Calculated properties

| compound | symmetry | case | experimental value | method | remark | result |
|---|---|---|---|---|---|---|
| one Sr atom on unsupported monolayer h-BN with a four-atom pore (one B and its three neighbours missing) | - | - | - | r²SCAN+rVV10 | this method missed its lab check | E_ads at the most favorable site, referenced to the isolated atom, positive for binding 1.31 eV; saddle-point energy for passing through, measured from the free-atom limit 0.19 eV; energy at the most stable site relative to bulk Sr 0.66 eV; energy at the through-sheet saddle point with respect to bulk strontium 2.17 eV; energy change from an adatom on the pristine sheet to the most stable site -1.09 eV; energy difference between the penetration transition state and an adatom on the pristine sheet, positive if the transition state is higher 0.42 eV |
| a-SiO₂ slab with 4.1 surface OH per nm² | - | reaction MeSH → SMe* + H* (by S-H scission, opening one of the surface's Si-O bonds; MeSH = methanethiol), 1.45 nm² supercell | - | ωB97M-V//r²SCAN+rVV10 with a CCSD(T) cluster correction | r2SCAN+rVV10 missed its lab check on barriers; a lower path may exist; one patch of a glass that a learned potential made; the slab has a lower form | ΔE‡ relative to the separated reactants 1.38 eV |
| CH₃CH₂CH₂CH₃* on Ru(10-15) | - | - | - | detailed balance with unit sticking on rev-vdW-DF2 | this method missed its lab check on binding energies | common logarithm of the desorption rate coefficient k_des in s⁻¹ at 200 °C 7.8; common logarithm of the desorption rate coefficient k_des in s⁻¹ at 300 °C 9.2; common logarithm of the desorption rate coefficient k_des in s⁻¹ at 400 °C 10.2 |
| TiN | Fm-3m | Mn on N's site | - | r²SCAN | - | Mn Bader charge -0.58 e; magnetic moment on the Mn atom 0.0 μB; defect relaxation volume 10.1 Å3; shortest manganese-titanium distance 2.09 Å; shortest manganese-nitrogen distance 2.18 Å |
| otherwise H-terminated Ge(110) | - | band of the Ge-H stretch of GeH bonded to four Ge (one mode per cell) at the reacting site after the step GeH3* → GeH* + H2(g) (at two bonded surface atoms (Ge-GeH3 and Ge-H)), cell area 1.4 nm² | - | GGA-PBEsol | the product may have lower forms | harmonic vibrational wavenumber ν̃ 1964 cm-1 |
| cubic ruthenium aluminide (RuAl) | No. 221 | bound O–vacancy pair, with the vacancy on the Ru site,, oxygen with 2 Al and 3 Ru in its coordination shell | - | r²SCAN | - | O Bader charge -1.44 e; QTAIM atomic basin volume of O 10.4 Å3 |
| aluminum vacancy on the aluminum-terminated (101) face of Al₄Ca (I4/mmm) | - | ideal surface with the energetically preferred termination | - | GGA-PBEsol | the same calculation in r2SCAN missed its lab check on pure metals' adatoms; this ideal face wouldn't be stable in equilibrium | migration energy Em for motion along [010] -0.02 eV; activation energy for diffusion along [010] (formation + migration), stoichiometric crystal at 300 °C 0.23 eV; Em⊥, migration barrier perpendicular to the [010] direction 0.50 eV; Ea of diffusion ⊥ [010], formation energy included, stoichiometric crystal at 300 °C 0.74 eV |
| a-InGaZnO (In:Ga:Zn = 3:1:2) | - | In atom (bonded to 5 O; 2.53 Å from the defect) at an O vacancy holding one H (charge +1; as H on metal; the missing O was bonded to 3 In and 1 Zn; nearest metals Zn at 1.8 Å, In at 2.1 Å, In at 2.5 Å, In at 2.6 Å and Zn at 3.6 Å) | - | HSE06 on r²SCAN geometries | such values missed their lab check, which had only other elements; a learned potential made the glass | C_Q(¹¹⁵In) -169 MHz |
| glassy InGaZnO₄ | - | O atom (bonded to 1 In, 2 Ga and 1 Zn; 2.68 Å from the defect) at an O vacancy holding two H (charge 0; as two H on metals; the missing O was bonded to 2 Ga and 1 Zn; nearest metals Ga at 1.9 Å, Zn at 2.1 Å, Ga at 2.5 Å, Ga at 3.1 Å and Zn at 3.4 Å) | - | LAK on r²SCAN geometries | such values missed their lab check; a learned potential made the glass | nuclear quadrupole coupling constant C_Q of ¹⁷O 2.84 MHz |
| gas-phase reaction Zr(MeCp)2Me(OMe) + NH3 → Zr(MeCp)2(NH2)(OMe) + CH4 | - | - | - | ωB97M(2)//PBE0-D3(BJ) | not checked against measurements; the barrier from the reactants' complex may be much higher | enthalpy of activation at 298 K (one step, relative to separated reactants) 91.4 kJ mol⁻¹ |
| Si₃N₄(10-10) (β phase) covered by NH₂ at 4.5 per nm² and NH at 4.5 per nm² | - | etch step (*N)2SiF2 + HF(g) + NH3(g) → (*N)SiF3 + *NH + NH3(g) (HF breaking the Si-N back bond, with NH3 as the proton's relay; once the site has reacted with 1 HF), 1.32 nm² surface cell | - | ωB97M-V//r²SCAN+rVV10 | r2SCAN+rVV10 missed its lab check on barriers; a higher saddle may lie on the way; a lower path may exist; the saddle covers only part of the step | energy barrier from the adsorbed state 1.13 eV; saddle-point energy relative to the separated reactants -0.17 eV; reverse activation energy from the adsorbed products 1.24 eV |
| pristine rhodium (111) substrate | - | N atom (bonded to 2 C and Hf, and to Rh of the surface; one of 3 alike) of intact adsorbed Hf(NMe2)4, areal coverage of 1.01 per square nanometer | - | PBEsol ΔSCF on r²SCAN+rVV10 geometries | its lab check passed, but had no case like this | N 1s BE (vs. EF, one-point calibration to experiment) 398.69 eV |
| SiH₂N(CH₃)₂ on Co/Si-terminated CoSi(100) | - | - | - | rev-vdW-DF2 | - | Bader net charge Q_ads -0.09 e; adsorption-induced work function change at a coverage of one adsorbate per 1.17 nm² -0.88 eV; highest-frequency harmonic mode of the adsorbate 3034 cm-1 |
| ruthenium cluster (n = 4) on a bare monoclinic-phase ZrO₂(-111) substrate | - | unreacted with the surface | - | rev-vdW-DF2 | the same calculation in r2SCAN+rVV10 missed its lab check | energy of the heaped or upright form less the flat-lying form 0.12 eV |
| a-InGaZnO (In:Ga:Zn = 2:3:1) | - | Ga atom (bonded to 4 O at 1.83 to 1.91 Å), pristine, quenched model 1 | - | r²SCAN | such values missed their lab check; a learned potential made the glass | NQCC C_Q for Ga-71 20.9 MHz; EFG tensor asymmetry 0.57 |
| hexagonal aluminum nitride (AlN) | No. 186 | Al recoil, WZ, PKA coordinated by 4 N, 192 atoms, 0 K, recoil ≈3° off a bond axis and away from that neighbor, 67° to a PKA→bonded neighbor vector, 72° to c, impact parameter b = 1.3 Å for Al 4.2 Å downrange, single run, E_PKA = 29.7 eV | - | r²SCAN | not checked against measurements | highest potential energy of any trajectory frame, referenced to the ideal crystal 22.97 eV |
| a-HfO₂ slab with 6.7 surface OH per nm² | - | (diethylamino)trimethylsilane adsorbed, lateral cell area 1.19 nm², under 10 Pa of gas | - | transition-state theory on optB88-vdW//r²SCAN+rVV10 | not checked against measurements; one patch of a glass that a learned potential made | log10 θ_mol,eq (fractional, non-reactive) at 250 °C -4.4 |
| Heusler MgNi2In | Fm-3m | - | a = 6.167 Å (Cu2MnAl type) | r²SCAN | - | unit cell dimension a 6.1188 Å |
| Y in place of Hf paired with a vacancy of O at the head-to-tail 90° domain wall on (011) in polar orthorhombic (Pca21) Hf0.5Zr0.5O2 | - | a twin that exchanges b and c, by the operation (a,c,b), cations ordered in planes that alternate along a, charge +1, defect at (0, 0, 0) and (0.25, -0.25, -0.25) of the non-polar parent's cell, 3-fold O site, one defect per 75 Å² of wall | - | HSE06 on r²SCAN+rVV10 geometries | not checked against measurements; the periodic cell distorts the wall's potential step; the wall slides freely from some places; uncorrected for its images' field, which can attract the wall | E_bind (defect–wall, positive when attractive) 0.582 eV |
| cobalt (10-10) surface | - | - | - | RPBE | - | WF 4.54 eV |
| a-InGaZnO (In:Ga:Zn = 1:4:1) | - | O atom (bonded to 1 Ga and 2 Zn at 1.80 to 1.99 Å), pristine, quenched model 2 | - | LAK on r²SCAN geometries | such values missed their lab check; a learned potential made the glass | nuclear quadrupole coupling constant C_Q of ¹⁷O 3.37 MHz |
| OH-terminated disordered RuO₂ layer on Ru(0001) at 3.8 OH/nm², modelling native ruthenium oxide | - | reaction MoCl5 → MoCl4* + Cl*, lateral cell area 1.57 nm², under 10 Pa of gas | - | transition-state theory on r²SCAN+rVV10 | this method missed its lab check on sticking probabilities; a lower path may exist; includes a change of the surface's moments; includes a rearrangement of the surface; one patch of a glass that a learned potential made; other bonds change too | Arrhenius activation energy referenced to the adsorbed state at 250 °C 0.43 eV; log10(ν / s⁻¹) of the reaction out of the adsorbed state at 250 °C 12.3; log10 k_fwd (k_fwd in s⁻¹, adsorbed reactant) at 250 °C 8.2; log10 of the site-normalized forward reaction rate in s⁻¹ at 250 °C, treating the reaction as irreversible 4.1 |
| gaseous AsH(tBu) | - | name: (tert-butyl)hydridoarsenic | - | r²SCAN-D4//ωB97X-D3(BJ) | not checked against measurements | ionisation energy (vertical) 8.44 eV; IP_ad (cation rearranges during geometry optimization) 7.70 eV; vertical electron affinity (VEA) 0.94 eV; adiabatic electron affinity 1.03 eV; vertical detachment energy of the anion 1.03 eV |
| initially bare Mo(110), after adsorbing 14.3 N per nm² | - | reaction 1/2 N2(g) → N(surface), 0.84 nm² cell | - | rev-vdW-DF2//r²SCAN+rVV10 | r2SCAN+rVV10 missed its lab check; a rebuilt layer, which a real surface needn't reach | integral reaction energy at this coverage, averaged from zero coverage -1.37 eV; mean ΔE_rxn from 10.7 nm⁻² up to this coverage -0.91 eV |